First-principles data

DFT (r2SCAN) run on La2Pd2SnP (P-6m2) finished: worst-axis ρ0λ = 58.8 ×10⁻¹⁶ Ω m²
DFT (r2SCAN) run on EuKP4O12 (P2_1, monoclinic) finished: distance to the convex hull = 0.0 meV atom⁻¹, cohesive energy Ec = 5.37 eV/atom, volumetric mass density = 3.47 g/cm^3
DFT (r2SCAN) run on VMnNi2 intermetallic (P4/mmm, tetragonal) finished: real part of the dielectric constant at a wavelength of 633 nm = 4.2, imaginary part of the dielectric function at 633 nm = 44
DFT (r2SCAN) run on NaTl-type LiZn (Fd-3m) finished: bulk modulus = 48 GPa
r2SCAN+U+rVV10 run on cesium thallium manganese bromide Cs3TlMn2Br9 (P-3m1, trigonal) finished: Tl spin moment magnitude (with SOC) = 0.16 μB, Mn spin moment magnitude (with SOC) = 4.45 μB
r2SCAN+rVV10 run on nickel scandium telluride Ni2ScTe3 (P2_1/m, monoclinic) finished: Fermi-level density of states = 0.66 per eV per atom
DFT (r2SCAN) run on Gd2HfO5 (C2/c) finished: maximum spin moment within an atomic sphere = 6.82 μB, average spin splitting within 1 eV below the valence band maximum = 0.033 eV, splitting between spin-up and spin-down bands averaged over the bottom 1 eV of empty states = 0.011 eV, E(best non-AM order) − E(best AM order) = 0.1 meV per magnetic atom
DFT (r2SCAN) run on SrCu2Au4 intermetallic (I4/mmm, tetragonal) finished: partial DOS of Sr 4d states at EF per eV and Sr atom = 0.35, partial DOS of Cu 3d states at EF per eV and Cu atom = 0.19, partial DOS of Au 5d states at EF per eV and Au atom = 0.070
DFT (r2SCAN) run on Sc4Ir2Ag intermetallic (R-3m, rhombohedral) finished: dNN(Sc–Ir) = 2.69 angstrom, dNN(Sc–Ag) = 2.86 angstrom
DFT (r2SCAN) run on Sc6GeS4 (Cmcm, orthorhombic) (remark: metallic, and in good metals electrons carry most of the heat) finished: ratio of bulk to shear moduli (K/G) = 2.00, longitudinal acoustic velocity = 6.54 km/s, transverse elastic wave velocity vt = 3.58 km/s, average sound velocity = 3.99 km/s, T_Debye = 447 K, minimum lattice contribution to the thermal conductivity = 1.1 W m-1 K-1
DFT (r2SCAN) run on ordered NiGa0.2Al0.8 (P4/mmm, tetragonal) finished: volume = 11.8 Å^3/atom
r2SCAN+rVV10 run on C16H12N6Pd (P2_1/c, monoclinic) finished: formation energy = 0.06 eV/atom
r2SCAN shifted to the HSE06 gap + SOC run on PbCa2Si3O9 (P-1, triclinic) finished: 589 nm refractive index along an indicatrix axis inclined at 34° to b = 1.79, principal refractive index at 589 nm (axis inclined 8° to c) = 1.79, n(589 nm) at 45° from the a axis = 1.82
DFT (r2SCAN) run on PtAuGa4 (P4/mmm) finished: worst-axis ρ0λ = 10.9 ×10⁻¹⁶ Ω m²
DFT (r2SCAN) run on lanthanum magnesium tin oxide La2MgSnO6 (P2_1/c, monoclinic) finished: elastic modulus c44 = 95.9 GPa, elastic modulus c55 = 83.8 GPa, elastic modulus c66 = 71.9 GPa, elastic modulus c15 = 2.3 GPa, elastic modulus c25 = 0.8 GPa, elastic modulus c35 = -1.7 GPa
DFT (r2SCAN) run on SmNiP (P63/mmc) (remark: metallic, and in good metals electrons carry most of the heat) finished: Wiedemann–Franz estimate of κe at room temperature = 18 W m-1 K-1, ratio of bulk to shear moduli (K/G) = 2.05, longitudinal acoustic velocity = 5.29 km/s, transverse elastic wave velocity vt = 2.88 km/s, average sound velocity = 3.21 km/s, T_Debye = 367 K, minimum lattice contribution to the thermal conductivity = 0.91 W m-1 K-1
r2SCAN+U run on barium titanium oxide Ba3Ti2O6 (I4/mmm, tetragonal) finished: mean Bader basin volume V_Bader of Ba = 23.3 Å^3, mean Bader basin volume V_Bader of Ti = 10.8 Å^3, mean Bader basin volume V_Bader of O = 13.8 Å^3
DFT (r2SCAN) run on Pd14AgAu (Amm2) finished: net magnetic moment μ = 0.31 μB/atom
DFT (r2SCAN) run on HfAg5 intermetallic (C2/m, monoclinic) finished: spectral width of the hyperbolic regime = 0.00 eV, average imaginary part of the interband relative permittivity (800–2500 nm) = 27
DFT (r2SCAN) run on Mg8PdAu2 (Immm) finished: volume = 19.1 Å^3/atom
DFT (r2SCAN) run on barium zinc germanide BaZn3Ge2 (C2/m, monoclinic) finished: dNN(Zn–Ge) = 2.51 angstrom, dNN(Ba–Ge) = 3.37 angstrom
DFT (r2SCAN) run on erbium osmium germanide Er3Os4Ge13 (Pm-3n, cubic) finished: Fermi-level density of states = 0.32 per eV per atom
DFT (r2SCAN) run on Y8ZnIn3 (P63mc) finished: EFG Vzz (Zn) = 2.60 ×10²¹ V/m², Zn-site field-gradient asymmetry parameter = 0.00, modulus of the zinc nuclear quadrupole coupling e²Qq/h = 7.66 MHz, highest zero-field quadrupole resonance frequency of the Zn nuclei = 2.30 MHz, EFG Vzz (In) = -3.31 ×10²¹ V/m², In-site field-gradient asymmetry parameter = 0.81
r2SCAN+U shifted to the HSE06 gap run on sodium cobalt indium fluoride NaCoInF6 (P-31c, trigonal) finished: refractive index perpendicular to the c axis at 589 nm = 1.49, nc(589 nm) = 1.44